Calculated properties

crystal, symmetry, method, remark, result, experiment
LiCdInO3, Imm2, HSE06 hybrid DFT, -, calculated least direct gap 2.96 eV; calculated band gap with spin-orbit coupling 2.25 eV, -
K16Mo7O29, "Pm, monoclinic", HSE06 hybrid DFT, -, calculated least direct gap 2.41 eV, -
Sr4InAs3Te, "Pbam, orthorhombic", HSE06 hybrid DFT, -, calculated least direct gap 1.53 eV; calculated band gap with spin-orbit coupling 1.44 eV, -
Cs2UO4, "Pbam, orthorhombic", HSE06 hybrid DFT, -, calculated least direct gap 4.09 eV, -
KLi2P, "Pmmn, orthorhombic", HSE06 hybrid DFT, -, calculated least direct gap 1.69 eV; density 1.61 g/cm³; energy above competing phases -14 meV/atom, -
Tl2LaHoO6, Pc, HSE06 hybrid DFT, 4f levels left out, calculated least direct gap 2.22 eV; calculated band gap with spin-orbit coupling 2.21 eV, -
GaSeI, "R3m, rhombohedral", HSE06 hybrid DFT, -, calculated least direct gap 0.90 eV, -
palmierite-type Ba3Nb2O8, "R-3m, rhombohedral", HSE06 hybrid DFT, -, calculated least direct gap 6.22 eV, -
BaSrGeSi3, Pnma, HSE06 hybrid DFT, -, calculated least direct gap 1.33 eV; calculated band gap with spin-orbit coupling 1.20 eV, -
NiHfO3, "R3c, rhombohedral", DFT (PBEsol), -, calculated least direct gap 1.26 eV, -
Sr2Sc2O5, "Cmcm, orthorhombic", PBE0, -, calculated least direct gap 5.67 eV; calculated band gap with spin-orbit coupling 5.54 eV; density 4.64 g/cm³; energy above competing phases 82 meV/atom, -
Tb2CdTe4, Fd-3m, r2SCAN meta-GGA, 4f levels left out, calculated least direct gap 0.31 eV; calculated band gap with spin-orbit coupling 0.00 eV, -
Ba7Cu8HgSi16O48, P1, HSE06 hybrid DFT, -, calculated least direct gap 3.68 eV; density 4.34 g/cm³, -
CaBe8N6, "P-6, hexagonal", r2SCANh, -, calculated least direct gap 3.10 eV; density 2.75 g/cm³; energy above competing phases 135 meV/atom, -
Ba3PtZrSe2S4, "Cc, monoclinic", HSE06 hybrid DFT, -, calculated least direct gap 2.22 eV, -
Cs2Cd3Te4, "Ibam, orthorhombic", HSEsol, -, calculated least direct gap 2.40 eV; calculated band gap with spin-orbit coupling 2.15 eV; density 5.46 g/cm³; energy above competing phases -18 meV/atom, "band gap = 2.45 eV (single crystal, direct, undoped); Cs2Cd3Te4 (phase not stated): density = 5.54 g/cm³"
Ag3SbO4, "P4_122, tetragonal", HSE06 hybrid DFT, -, calculated least direct gap 1.46 eV; calculated band gap with spin-orbit coupling 1.04 eV, -
Ca7Mg2Sb2Te6, "P-3m1, trigonal", HSE06 hybrid DFT, -, calculated least direct gap 2.61 eV; calculated band gap with spin-orbit coupling 1.51 eV, -
Sn3SiO4(PO4)2, "P1, triclinic", HSE06 hybrid DFT, -, calculated least direct gap 5.02 eV; calculated band gap with spin-orbit coupling 4.84 eV, -
Ba4Sc2Hf2O11, "P4/mmm, tetragonal", HSE06 hybrid DFT, -, calculated least direct gap 3.20 eV, -
Hf2ZrTi2Os5Ir5Al5, I-4m2, HSE06 hybrid DFT, -, calculated least direct gap 1.07 eV; calculated band gap with spin-orbit coupling 0.90 eV, -
Ga3As2P, "Cmc2_1, orthorhombic", HSE06+D3, -, calculated least direct gap 1.75 eV; calculated band gap with spin-orbit coupling 1.66 eV; density 5.09 g/cm³; energy above competing phases 15 meV/atom, -
Ba3AgIO7, "Cmcm, orthorhombic", HSE06 hybrid DFT, -, calculated least direct gap 2.19 eV; calculated band gap with spin-orbit coupling 1.73 eV, -
BaAg2GeS4, "I-42m, tetragonal", HSE06 hybrid DFT, -, calculated least direct gap 2.23 eV; calculated band gap with spin-orbit coupling 1.70 eV; density 4.81 g/cm³; energy above competing phases -44 meV/atom, "band gap = 2.12 eV (tetragonal), density = 4.93 g/cm³ (tetragonal, calculated from X-ray cell)"